First-principles data

r²SCAN+U gives SrCo6O11 (space group P6_3/mmc) a net moment of 0.0 μB per atom.
r²SCAN predicts that double perovskite Sr2GdSbO6 has a net moment of 0.0 μB per atom.
r²SCAN gives A-site-ordered perovskite AgCu3V4O12 a net moment of 0.0 μB per atom.
r²SCAN gives Cu8O7 (space group I-4m2) a net moment of 0.0 μB per atom.